Calculated properties

Compound & System & Method & Remark & Adsorption-induced work function change [eV] & Largest harmonic frequency of the adsorbed species [cm-1] \\
\hline
Ti(N(CH3)2)2Cl2 adsorbed on Al-terminated Al3Ti(110) precovered with 5.0 C2H5 per nm² & 1.4 nm² cell & rev-vdW-DF2 & - & 0.39 & 3026 \\
TiCl4 adsorbed at 19.0 Ti nm⁻² precoverage on the Al-terminated γ-TiAl(110) surface & 1.37 nm² cell & rev-vdW-DF2 & the surface itself rearranges; the layer rearranges into a lower form than its reference; an adsorbed state may be short-lived; it may split as it lands & 0.13 & 263 \\
Rh(CH2CHCH) adsorbed on Al/Rh-terminated RhAl(110) precovered with 11.9 Al per nm² & 1.01 nm² cell & rev-vdW-DF2 & - & -0.43 & 2981 \\